{"formula": "cubic CoAu3", "sg": "Pm-3m", "xc": "MN15-L", "remark": "not the ground state; doubtful: the run may have ended in a false, metastable or unconverged electronic or spin state", "total magnetic moment per atom [μ_B/atom]": 0.55}
{"formula": "tetragonal Ir5Ag", "sg": "P4/mmm", "xc": "MACE-MPA-0 (machine-learned potential)", "ΔHf [eV/atom]": 0.14}
{"formula": "3R β-CuCNS", "case": "uniaxial strain ∥ [11-20]: +1.6%", "xc": "MACE-MPA-0 (machine-learned potential)", "E(ε) − E(0) [meV per atom]": 0.335, "stress along the uniaxial loading direction (positive for tension) [GPa]": 0.376}
{"formula": "Pb2TiTaO6", "sg": "P4/mmm", "xc": "MACE-MPA-0 (machine-learned potential)", "c44 [GPa]": 65.07, "Poisson's ratio (Voigt–Reuss–Hill average)": 0.306, "polycrystalline longitudinal sound velocity [km s⁻¹]": 5.217, "transverse sound velocity vt of the polycrystalline aggregate [km s⁻¹]": 2.756, "elastic Debye temperature θD [K]": 387.5}
{"formula": "tetragonal MgTaAu6", "sg": "P4/mmm", "case": "-2.4% biaxial strain parallel to (100)", "xc": "PET-MAD-S 1.6 (machine-learned potential)", "V/N [Å3/atom]": 17.5}
{"formula": "tetragonal Pu2Rh2In", "sg": "P4/mbm", "case": "uniaxial strain ∥ [100]: +2.4%", "xc": "TM", "total magnetic moment per atom [μ_B/atom]": 1.95}
{"formula": "Au2SiSe2S", "sg": "Cmc21", "xc": "MACE-MPA-0 (machine-learned potential)", "remark": "doubtful: it relaxed to a cell whose proportions differ from the given one's by over 8%; without LO-TO splitting", "highest-frequency Γ mode without LO–TO splitting [cm-1]": 445}
{"formula": "monoclinic Ge3STe2", "sg": "Cm", "xc": "PBEsol", "electron band mass [m_0]": 0.18}
{"formula": "rhombohedral PdCu2Cd2", "sg": "R-3m", "xc": "PBEsol", "V/N [Å3/atom]": 15.2}
{"formula": "cubic cesium hexafluorogermanate (Cs2GeF6)", "sg": "Fm-3m", "xc": "HSE06@PBE", "calculated energy band gap [eV]": 8.64}
{"formula": "MnPd9Au2", "sg": "P4/mmm", "xc": "PBEsol+SOC", "calculated energy band gap [eV]": 0.00}
{"formula": "trigonal Ir3Pd2Cu", "sg": "P-3m1", "case": "under 3 GPa pressure", "xc": "mBEEF", "calculated energy band gap [eV]": 0.00}